{"formula": "K2NaAlF6", "sg": "Fm-3m", "case": "temperature: 300", "xc": "Boltzmann equation in PET-MAD, on a structure that the potential relaxed and DFT didn't", "relative coherence contribution to the lattice thermal conductivity at room temperature (BTE, machine-learned potential) [%]": 16.73, "four-phonon scattering fraction for heat-carrying phonons at room temperature (BTE, MLIP) [%]": 37.1, "cutoff MFP giving half of the total lattice thermal conductivity at room temperature by the BTE with a machine-learned force field [nm]": 10.1, "lattice thermal conductivity along the a axis at room temperature from the Boltzmann transport equation with a machine learning interatomic potential [W m⁻¹ K⁻¹]": 1.75, "lattice thermal conductivity κ_b at room temperature from BTE calculations with an ML potential [W m⁻¹ K⁻¹]": 1.75, "c-axis lattice thermal conductivity at room temperature from the Boltzmann transport equation with a machine-learned potential [W m⁻¹ K⁻¹]": 1.75}
{"formula": "In2AlSb3", "sg": "I-4m2", "case": "temperature: 300", "xc": "Boltzmann equation in PET-MAD, on a structure that the potential relaxed and DFT didn't", "relative coherence contribution to the lattice thermal conductivity at room temperature (BTE, machine-learned potential) [%]": 0.44, "four-phonon scattering fraction for heat-carrying phonons at room temperature (BTE, MLIP) [%]": 20.6, "cutoff MFP giving half of the total lattice thermal conductivity at room temperature by the BTE with a machine-learned force field [nm]": 289.5, "lattice thermal conductivity along the a axis at room temperature from the Boltzmann transport equation with a machine learning interatomic potential [W m⁻¹ K⁻¹]": 12.26, "lattice thermal conductivity κ_b at room temperature from BTE calculations with an ML potential [W m⁻¹ K⁻¹]": 12.26, "c-axis lattice thermal conductivity at room temperature from the Boltzmann transport equation with a machine-learned potential [W m⁻¹ K⁻¹]": 8.66}
{"formula": "β-tantalum oxynitride", "sg": "P21/c, No. 14", "case": "temperature: 300, grain: 20", "xc": "Boltzmann equation in PET-MAD, on a structure that the potential relaxed and DFT didn't", "relative coherence contribution to the lattice thermal conductivity at room temperature (BTE, machine-learned potential) [%]": 1.49, "four-phonon scattering fraction for heat-carrying phonons at room temperature (BTE, MLIP) [%]": 2.4, "cutoff MFP giving half of the total lattice thermal conductivity at room temperature by the BTE with a machine-learned force field [nm]": 50.8, "lattice thermal conductivity along the a axis at room temperature from the Boltzmann transport equation with a machine learning interatomic potential [W m⁻¹ K⁻¹]": 20.17, "lattice thermal conductivity κ_b at room temperature from BTE calculations with an ML potential [W m⁻¹ K⁻¹]": 22.25, "c-axis lattice thermal conductivity at room temperature from the Boltzmann transport equation with a machine-learned potential [W m⁻¹ K⁻¹]": 20.97}
{"formula": "MgHgO2", "sg": "R-3m", "case": "temperature: 300", "xc": "Boltzmann equation in PET-MAD, on a structure that the potential relaxed and DFT didn't", "relative coherence contribution to the lattice thermal conductivity at room temperature (BTE, machine-learned potential) [%]": 0.85, "four-phonon scattering fraction for heat-carrying phonons at room temperature (BTE, MLIP) [%]": 4.5, "cutoff MFP giving half of the total lattice thermal conductivity at room temperature by the BTE with a machine-learned force field [nm]": 41.0, "lattice thermal conductivity along the a axis at room temperature from the Boltzmann transport equation with a machine learning interatomic potential [W m⁻¹ K⁻¹]": 19.01, "lattice thermal conductivity κ_b at room temperature from BTE calculations with an ML potential [W m⁻¹ K⁻¹]": 19.01, "c-axis lattice thermal conductivity at room temperature from the Boltzmann transport equation with a machine-learned potential [W m⁻¹ K⁻¹]": 29.43}
{"formula": "monoclinic Mg3Nb2O8", "sg": "C2/c, No. 15", "case": "temperature: 300", "xc": "Boltzmann equation in PET-OMat, on a structure that the potential relaxed and DFT didn't", "relative coherence contribution to the lattice thermal conductivity at room temperature (BTE, machine-learned potential) [%]": 13.00, "four-phonon scattering fraction for heat-carrying phonons at room temperature (BTE, MLIP) [%]": 4.0, "cutoff MFP giving half of the total lattice thermal conductivity at room temperature by the BTE with a machine-learned force field [nm]": 16.9, "lattice thermal conductivity along the a axis at room temperature from the Boltzmann transport equation with a machine learning interatomic potential [W m⁻¹ K⁻¹]": 3.83, "lattice thermal conductivity κ_b at room temperature from BTE calculations with an ML potential [W m⁻¹ K⁻¹]": 3.64, "c-axis lattice thermal conductivity at room temperature from the Boltzmann transport equation with a machine-learned potential [W m⁻¹ K⁻¹]": 6.03}
{"formula": "CuMn4GaS8", "sg": "F-43m", "case": "temperature: 300", "xc": "Boltzmann equation in PET-OMat, on a structure that the potential relaxed and DFT didn't", "relative coherence contribution to the lattice thermal conductivity at room temperature (BTE, machine-learned potential) [%]": 3.00, "four-phonon scattering fraction for heat-carrying phonons at room temperature (BTE, MLIP) [%]": 4.0, "cutoff MFP giving half of the total lattice thermal conductivity at room temperature by the BTE with a machine-learned force field [nm]": 100.4, "lattice thermal conductivity along the a axis at room temperature from the Boltzmann transport equation with a machine learning interatomic potential [W m⁻¹ K⁻¹]": 9.50, "lattice thermal conductivity κ_b at room temperature from BTE calculations with an ML potential [W m⁻¹ K⁻¹]": 9.50, "c-axis lattice thermal conductivity at room temperature from the Boltzmann transport equation with a machine-learned potential [W m⁻¹ K⁻¹]": 9.50}
{"formula": "tetragonal InAlSb2", "sg": "P-4m2, No. 115", "case": "temperature: 300, grain: 20", "xc": "Boltzmann equation in PET-MAD, on a structure that the potential relaxed and DFT didn't", "relative coherence contribution to the lattice thermal conductivity at room temperature (BTE, machine-learned potential) [%]": 0.24, "four-phonon scattering fraction for heat-carrying phonons at room temperature (BTE, MLIP) [%]": 20.5, "cutoff MFP giving half of the total lattice thermal conductivity at room temperature by the BTE with a machine-learned force field [nm]": 302.6, "lattice thermal conductivity along the a axis at room temperature from the Boltzmann transport equation with a machine learning interatomic potential [W m⁻¹ K⁻¹]": 14.40, "lattice thermal conductivity κ_b at room temperature from BTE calculations with an ML potential [W m⁻¹ K⁻¹]": 14.40, "c-axis lattice thermal conductivity at room temperature from the Boltzmann transport equation with a machine-learned potential [W m⁻¹ K⁻¹]": 12.62}
{"formula": "orthorhombic BaZrTe3", "sg": "Pnma, No. 62", "case": "temperature: 300, grain: 20", "xc": "Boltzmann equation in PET-OMAD, on a structure that the potential relaxed and DFT didn't", "relative coherence contribution to the lattice thermal conductivity at room temperature (BTE, machine-learned potential) [%]": 33.38, "four-phonon scattering fraction for heat-carrying phonons at room temperature (BTE, MLIP) [%]": 12.2, "cutoff MFP giving half of the total lattice thermal conductivity at room temperature by the BTE with a machine-learned force field [nm]": 3.0, "lattice thermal conductivity along the a axis at room temperature from the Boltzmann transport equation with a machine learning interatomic potential [W m⁻¹ K⁻¹]": 0.89, "lattice thermal conductivity κ_b at room temperature from BTE calculations with an ML potential [W m⁻¹ K⁻¹]": 1.22, "c-axis lattice thermal conductivity at room temperature from the Boltzmann transport equation with a machine-learned potential [W m⁻¹ K⁻¹]": 0.72}
{"formula": "monoclinic RuAsTe", "sg": "P21/c, No. 14", "case": "temperature: 300", "xc": "Boltzmann equation in PET-MAD, on a structure that the potential relaxed and DFT didn't", "relative coherence contribution to the lattice thermal conductivity at room temperature (BTE, machine-learned potential) [%]": 0.51, "four-phonon scattering fraction for heat-carrying phonons at room temperature (BTE, MLIP) [%]": 4.1, "cutoff MFP giving half of the total lattice thermal conductivity at room temperature by the BTE with a machine-learned force field [nm]": 72.3, "lattice thermal conductivity along the a axis at room temperature from the Boltzmann transport equation with a machine learning interatomic potential [W m⁻¹ K⁻¹]": 18.50, "lattice thermal conductivity κ_b at room temperature from BTE calculations with an ML potential [W m⁻¹ K⁻¹]": 20.31, "c-axis lattice thermal conductivity at room temperature from the Boltzmann transport equation with a machine-learned potential [W m⁻¹ K⁻¹]": 20.26}
{"formula": "rhombohedral Sc3AlO6", "sg": "R-3, No. 148", "case": "temperature: 300", "xc": "Boltzmann equation in PET-MAD, on a structure that the potential relaxed and DFT didn't", "relative coherence contribution to the lattice thermal conductivity at room temperature (BTE, machine-learned potential) [%]": 4.99, "four-phonon scattering fraction for heat-carrying phonons at room temperature (BTE, MLIP) [%]": 2.7, "cutoff MFP giving half of the total lattice thermal conductivity at room temperature by the BTE with a machine-learned force field [nm]": 51.0, "lattice thermal conductivity along the a axis at room temperature from the Boltzmann transport equation with a machine learning interatomic potential [W m⁻¹ K⁻¹]": 16.65, "lattice thermal conductivity κ_b at room temperature from BTE calculations with an ML potential [W m⁻¹ K⁻¹]": 16.65, "c-axis lattice thermal conductivity at room temperature from the Boltzmann transport equation with a machine-learned potential [W m⁻¹ K⁻¹]": 14.77}
{"formula": "trigonal actinium(III) oxide (Ac2O3)", "sg": "P-3m1, No. 164", "case": "temperature: 300", "xc": "Boltzmann equation in PET-MAD, on a structure that the potential relaxed and DFT didn't", "relative coherence contribution to the lattice thermal conductivity at room temperature (BTE, machine-learned potential) [%]": 2.59, "four-phonon scattering fraction for heat-carrying phonons at room temperature (BTE, MLIP) [%]": 12.7, "cutoff MFP giving half of the total lattice thermal conductivity at room temperature by the BTE with a machine-learned force field [nm]": 22.6, "lattice thermal conductivity along the a axis at room temperature from the Boltzmann transport equation with a machine learning interatomic potential [W m⁻¹ K⁻¹]": 6.52, "lattice thermal conductivity κ_b at room temperature from BTE calculations with an ML potential [W m⁻¹ K⁻¹]": 6.52, "c-axis lattice thermal conductivity at room temperature from the Boltzmann transport equation with a machine-learned potential [W m⁻¹ K⁻¹]": 4.57}
{"formula": "trigonal LuYO2S", "sg": "P3m1, No. 156", "case": "temperature: 300", "xc": "Boltzmann equation in PET-MAD, on a structure that the potential relaxed and DFT didn't", "relative coherence contribution to the lattice thermal conductivity at room temperature (BTE, machine-learned potential) [%]": 0.73, "four-phonon scattering fraction for heat-carrying phonons at room temperature (BTE, MLIP) [%]": 4.0, "cutoff MFP giving half of the total lattice thermal conductivity at room temperature by the BTE with a machine-learned force field [nm]": 50.2, "lattice thermal conductivity along the a axis at room temperature from the Boltzmann transport equation with a machine learning interatomic potential [W m⁻¹ K⁻¹]": 13.81, "lattice thermal conductivity κ_b at room temperature from BTE calculations with an ML potential [W m⁻¹ K⁻¹]": 13.81, "c-axis lattice thermal conductivity at room temperature from the Boltzmann transport equation with a machine-learned potential [W m⁻¹ K⁻¹]": 9.23}